{"formula": "ordered HgS0.5Te0.5", "sg": "Fdd2, no. 43", "xc": "MACE-MPA-0 (machine-learned potential)", "atomic volume [Å³/atom]": 31.9}
{"formula": "WPt2", "sg": "Immm", "xc": "r2SCAN+SOC", "atomic volume [Å³/atom]": 15.1}
{"formula": "In2Al5As6Sb", "sg": "Cm, no. 8", "case": "neutral As antisite on the Al site (As_Al) (site 2 of 5), vs. pure elements, 42 atoms/cell", "xc": "TPSS", "remark": "doubtful: it includes the strain energy of another functional's geometry", "formation enthalpy [eV]": 2.27}
{"formula": "Sb2AsS2", "sg": "C2/m", "case": "In substituting for Sb (3-fold site), 1 in 12", "xc": "r2SCAN+D3(BJ)", "computed largest eigenvalue gap in the neighborhood of the Fermi level [eV]": 0.668, "computed gap between the highest occupied and lowest unoccupied levels [eV]": 0.668}